Computed values

compound  space group  case  method  remark  result  lab value
In4NAs2Sb  P3m1  -  PET-MAD-S 1.6 (machine-learned potential)  -  wavenumber of the lowest-lying optical phonon at the Brillouin zone centre (negative if imaginary) 31.46 cm⁻¹  -
Si7C  Amm2  -2% biaxial strain in the (010) plane  DFT (PBEsol)  doubtful  λ 0.216; conduction-electron mean free path at 300 K 11.64 nm  -
LiBeP  R-3m  -  PET-OMAD-S (machine-learned potential)  -  elastic constant C44 49.58 GPa; ν_VRH 0.176; polycrystalline longitudinal sound velocity 8.470 km/s; shear sound speed (polycrystalline) 5.309 km/s; Debye characteristic temperature from elastic data 737.9 K  -
Y2Sc2Si2N  I4/mmm  on the lattice of Y2Sc2Ge2N  AM05  -  computed band gap 0.00 eV  -
AgCuHgGeSe4  I-4  -  PET-OMAD-S (machine-learned potential)  -  modulus of rigidity (Hill average) 16.94 GPa; Young's modulus E in the Hill approximation 46.34 GPa; elastic constant C11 74.14 GPa; elastic constant C12 53.12 GPa; elastic constant C13 51.40 GPa; elastic constant C33 66.73 GPa  -
VWC  P31m  on the lattice of TiWC  DFT (PBEsol)  -  phonon-limited basal-plane resistivity at 300 K 46.32 μΩ·cm; phonon-induced electrical resistivity in the c direction at 300 K 33.82 μΩ·cm; λ 0.477; conduction-electron mean free path at 300 K 3.260 nm  -
Ca4MgTe5  Immm  +1% biaxial strain in the (001) plane  DFT-LDA  -  computed band gap 1.52 eV  -
Sr2CaRuS6  I4/m  -  DFT (PBEsol)  -  modulus of rigidity (Hill average) 20.72 GPa; Young's modulus E in the Hill approximation 56.63 GPa; elastic constant C11 113.6 GPa; elastic constant C12 82.26 GPa; elastic constant C13 29.56 GPa; elastic constant C33 130.3 GPa  -
CdZn3O4  R3m  at 3 GPa  PET-OMAD-S (machine-learned potential)  -  mean atomic volume 12.5 A^3/atom  -
ZrCu5Sb  P4/mmm  -  HSE06 hybrid DFT  without LO-TO splitting  ω_max(Γ) 211 cm⁻¹  -
trigonal LiNbO3  -  -2% biaxial strain in the (0001) plane  DFT (PBEsol)  -  low-frequency dielectric constant 35.2  unstrained LiNbO3 (R3c): static permittivity = 28 (single crystal, along polar axis)
SnGe4Si  Imm2  at 3 GPa  DFT (PBEsol)  without LO-TO splitting  ω_max(Γ) 380 cm⁻¹  -